Calculated properties

dangling-bond center P2O≡In• near the interface between HfO2 and an In-terminated InP(001) substrate, 0.9 Å into the InP from interface 2, the lower cation-terminated (001) face of InP against HfO2, total charge +1, reaction: In-H + H in a bond of the channel → bare In + H2 by DFT (r2SCAN) (remark: one path at one site in one model; the bonds that change differ from those named; the reactants have a lower arrangement; not checked against measurements) → EIS relative to isolated DB⁰ + H2(g) + h⁺ at the InP VBM -0.35 eV